Computed values

We ran r2SCAN+rVV10 on Ag2AuSiSe4 (I-42m) and found that its density of states at the Fermi energy including spin-orbit interaction is 0.83 per eV per atom.
We ran r2SCAN+U on CrMoO4 (Cmmm) and found that its conduction-band effective mass is 0.61 mₑ.
When MnFeAs (P-62m) is calculated with r²SCAN, the B_0 is 84 GPa.
We ran r2SCAN+rVV10 on K3BAs2 (C2/c) and found that its B_0 is 20 GPa.
We ran r2SCAN+U+rVV10 on Tl2NiCl5 (P4/mmm) and found that its ab-plane hole mass is 1.1 mₑ and its hole effective mass along the c axis is 4.5 mₑ.
When barium zinc fluoride (Cmc2_1) is calculated with r²SCAN, the electric field gradient (EFG) V_zz at barium nuclei is 13.1 ×10²¹ V/m², the Ba quadrupolar asymmetry parameter η_Q is 0.26, the magnitude of the Ba quadrupole coupling constant is 74.8 MHz, the max. NQR freq. (Ba) is 37.8 MHz, the electric field gradient (EFG) V_zz at zinc nuclei is 3.59 ×10²¹ V/m² and the Zn quadrupolar asymmetry parameter η_Q is 0.53.
When Mg2Ga5 (I4/mmm) is calculated with r²SCAN, the lightness (L*) is 87, the CIE a* is -3, the CIELAB b* is -1 and the colour coordinate C* (CIELAB) is 3.
When ScP (P63/mmc) is calculated with r²SCAN, the ε″ (interband, 0.5 eV) is 4.4, the ε″ (interband, 0.75 eV) is 1.9, the ε″ (interband, 1 eV) is 10, the ε″ (interband, 1.25 eV) is 13, the ε″ (interband, 1.5 eV) is 12 and the ε″ (interband, 2 eV) is 13.
When Sr3Pd4Si4 (Immm) is calculated with r²SCAN, the per-atom electron population of the occupied Pd(4d) states is 9.4, the centroid of the occupied Pd 4d PDOS (E_F = 0) is -3.57 eV, the per-atom electron population of the occupied Si(3p) states is 3.2 and the centroid of the occupied Si 3p PDOS (E_F = 0) is -2.78 eV.
When Y2W4Al3C3 i-MAX phase is calculated with r²SCAN, the per-atom electron population of the occupied C(2p) states is 3.2 and the centroid of the occupied C 2p PDOS (E_F = 0) is -5.01 eV.
We ran r²SCAN on Ru3Ga2Al (Cmmm) and found that its position of the reflectivity dip is 580 nm and its minimum reflectance of the dip is 23 %.
When sodium tetrafluoroferrate(III) (P2_1/c) is calculated with r2SCAN+U, the E_form is -2.79 eV/atom.
When Bi3IrS6 (P2_1/m) is calculated with r2SCAN shifted to the HSE06 gap + spin-orbit coupling, the real part of the refractive index at 589 nm with the electric field 8° off the a axis is 3.90, the refractive index (589 nm, nearly ⊥ ab plane) is 4.17 and the RI at 589 nm (along b) is 4.34.
We ran r²SCAN on Pd5Zn4Al (P4/mmm) and found that its C11 is 222 GPa, its C12 is 115 GPa, its C13 is 149 GPa, its C33 is 179 GPa, its C44 is 86.2 GPa and its C66 is 62.4 GPa.
When K3Tl3PtO8 (R-3m) is calculated with HSE, the theoretical direct band gap is 2.28 eV, the theoretical band gap including spin-orbit coupling is 2.06 eV and the theoretical smallest same-k valence-to-conduction gap with SOC is 2.16 eV.
When Na4NiU3N8 (C2/m) is calculated with r2SCAN shifted to the HSE06 gap, the theoretical onset energy in excess of the band gap E_g is 0.05 eV, the photon energy hν at the 10 per micron onset of direct absorption is 2.61 eV, the linear absorption coefficient (direct transitions, 589 nm) is 0.00 per μm and the ideal solar cell efficiency for a 0.5 μm thick absorber with direct absorption only is 16.5 %.
When NbCo4Ag (F-43m) is calculated with r²SCAN, the real part ε_1 of the complex permittivity for 633 nm light is -3.2 and the imaginary dielectric function ε_2(633 nm) is 26.
We ran r²SCAN on BaSeF6 (R-3m) and found that its dE_g/dP is -5.8 meV/GPa, its theoretical hydrostatic deformation potential of the gap (dE_g/dlnV) is 0.32 eV, its theoretical volume deformation potential of the minimum direct band gap is 0.34 eV and its bulk modulus (K) is 55.4 GPa.
We ran r²SCAN on Y2TiMoO8 (I-4) and found that its dE_g/dP is 7.8 meV/GPa, its theoretical hydrostatic deformation potential of the gap (dE_g/dlnV) is -1.14 eV, its theoretical volume deformation potential of the minimum direct band gap is -1.75 eV and its bulk modulus (K) is 145 GPa.
When Ca3OSe2 (C2/c) is calculated with r²SCAN, the electron mass in a direction 25° away from the perpendicular to the b–c plane is 0.71 mₑ, the electron effective mass at 2° from [10−1] is 0.94 mₑ and the m_e* along b is 3.5 mₑ.
When Ge2OF2 (C2/m) is calculated with HSE, the theoretical direct band gap is 4.39 eV and the theoretical band gap including spin-orbit coupling is 4.18 eV.
We ran r²SCAN on Na4CuAuP2 (C2/m) and found that its E_above_hull is 0.0 meV/atom, its crystal binding energy relative to isolated atoms is 2.83 eV/atom, its crystallographic density D_x is 4.26 g/cc and its formation energy E_f calculated with spin–orbit coupling (SOC) is -0.533 eV/atom.
We ran r2SCAN+U+rVV10 shifted to the HSE06 gap on MoSe2Cl12 (Fdd2) and found that its refractive index along the a axis at 589 nm is 2.44, its RI at 589 nm (along b) is 2.40 and its index of refraction for c-polarized light (589 nm) is 2.52.
We ran r2SCAN+rVV10 on CaAl4Te7 (Pmn2_1) and found that its B/G is 1.54, its v_l is 2.91 km s⁻¹, its shear-wave speed c_s is 1.72 km s⁻¹, its average sound velocity is 1.90 km s⁻¹, its Debye temperature θ_D is 174 K and its minimum lattice thermal conductivity is 0.33 W/(m K).
We ran r2SCAN shifted to the HSE06 gap on Eu2Mo3O12 (C2/c) and found that its RI at 589 nm (along b) is 2.08, its 589 nm refractive index for polarization 33° off the c-axis is 2.12 and its real part of the refractive index at 589 nm with the electric field 15° off the a axis is 2.15.
When VFe4Pd (F-43m) is calculated with r²SCAN, the E_form is -0.04 eV/atom.
When Nb2MoS6 (C2/m) is calculated with r2SCAN+rVV10, the mean Mo Bader volume is 13.2 Å³, the mean Nb Bader volume is 11.7 Å³ and the mean S Bader volume is 23.2 Å³.
When Ba2Pd3PtSn4 (P-4m2) is calculated with r²SCAN, the nearest-neighbour Pd–Sn distance is 2.70 angstrom, the nearest-neighbour Pt–Sn distance is 2.70 angstrom and the nearest-neighbour Ba–Pd distance is 3.58 angstrom.
When Ag5Au6Zn (C2/m) is calculated with r²SCAN, the bare Drude plasma energy is 7.95 eV, the minimum unscreened plasma energy over polarizations is 7.44 eV, the quasi-static Q_LSPR (−ε_1/ε_2) at 633 nm is 6.5, the solar absorptance α_s (opaque) is 16 %, the luminous transmittance T_lum for a 10 nm thin film is 61 % and the width of the hyperbolic frequency range is 0.00 eV.
We ran r2SCAN+rVV10 on Rb3HS (P-1) and found that its average volume per atom is 33.4 Å^3/atom.
We ran r²SCAN on Hf3Rh5 (Cmmm) and found that its ε″ (interband, 3 eV) is 19 and its ε″ (interband, 5 eV) is 15.
When K2SiO2(NH2)2 (P21/c) is calculated with r²SCAN, the mean Bader effective charge Q_B of K is 0.85 e, the mean Bader effective charge Q_B of Si is 3.24 e, the mean Bader effective charge Q_B of O is -1.63 e, the mean Bader effective charge Q_B of N is -1.61 e and the mean Bader effective charge Q_B of H is 0.38 e.